Fe$_{6}$O (P$\bar{3}$1m, trigonal) | HSE06 hybrid DFT | atomic volume 12.2 Å3/atom
TaW3Cu2 (Cmmm) | GGA-PBEsol | bulk modulus B 239 GPa
RbCrS$_{2}$O$_{8}$ (P$\bar{3}$, trigonal) | PBEsol+U+SOC | largest atomic spin magnetic moment 2.929 Bohr magnetons | maximum absolute local orbital moment 0.038 Bohr magnetons
CsK$_{2}$RhO$_{2}$ (I4/mmm, tetragonal), +3% (001) biaxial strain | SCAN+rVV10 | net magnetization 0.33 μB/atom
BaBiCuTe$_{3}$ (Cmcm, orthorhombic), lattice fixed to that of BaYCuTe$_{3}$ | B3PW91 | lowest photon energy hν with α ≥ 10 μm⁻¹ 2.659 eV | reflectivity R(λ = 589 nm) 33.43 % | 589 nm refractive index 3.741 | extinction coefficient at 589 nm 0.001 | 193 nm refractive index 1.478 | extinction coefficient at 193 nm 2.126
BiY$_{2}$FeO$_{6}$ (R3, rhombohedral) | PBEsol+U (remark: not the ground state) | net magnetization 0.50 μB/atom
Sc$_{4}$InC$_{2}$Pb (P$\bar{6}$m2, hexagonal) | GGA-PBEsol (remark: without LO-TO splitting) | highest phonon wavenumber at q = 0 (without LO–TO splitting) 542 cm^-1
Y$_{2}$PbC (P6$_{3}$/mmc, hexagonal) | HISS | lowest q = 0 optical phonon frequency ν$_{opt}$ (minus sign if imaginary) 43.14 cm^-1